Formula & System & Method & Remark & Only stable charge state within the gap of amorphous InGaZnO4 [e] \\
\hline
interstitial Zn near the interface of amorphous SiO2 on amorphous InGaZnO4 (model 2) & 0.7 Å into the amorphous SiO2 from interface 1, bonded to 4 O at charge +2, bonded to 4 O at charge 0 & r²SCAN & one site in one model; shallow levels aren't counted; includes a wider rearrangement of the stack & 2 \\